First-principles data

Task: estimate the DFT-r2SCAN result for Ag5In (space group P-6m2).
Answer: intrinsic resistivity at 300 K 5 uOhm cm

Q: What does DFT-r2SCAN give for SrZn2AlSi (space group I4mm)?
A: The phonon contribution to the basal-plane electrical resistivity at 300 K is 12.40 uOhm cm, the c-axis ρe-ph at 300 K is 32.20 uOhm cm, the λe-ph is 0.290 and the electron MFP at 300 K is 13.84 nm.